At the HSE06 with spin-orbit coupling level, actinium platinum telluride (Ac6PtTe5) (C2/m) shows a HSE06 band gap reduction due to spin-orbit coupling of 0.00 eV and a non-SOC HSE06 bandgap of 0.00 eV. At the HSE06 with spin-orbit coupling level, gallium bismuth antimonide (Ga8BiSb7) (F-43m) shows a HSE06 band gap reduction due to spin-orbit coupling of 0.31 eV. According to HSE06 with spin-orbit coupling, intermetallic CaHgSn (P63mc) has a HSE06 band gap reduction due to spin-orbit coupling of 0.00 eV. At the HSE06 with spin-orbit coupling level, mercury bismuth antimonide (Hg3Bi4Sb2) (P-1) shows a HSE06 band gap reduction due to spin-orbit coupling of 0.00 eV. According to HSE06 with spin-orbit coupling, ZrTaSb (Pnma) has a HSE06 band gap reduction due to spin-orbit coupling of 0.00 eV. At the HSE06 with spin-orbit coupling level, As1 Cu3 Te4 (I-42m) shows a HSE06 band gap reduction due to spin-orbit coupling of 0.00 eV.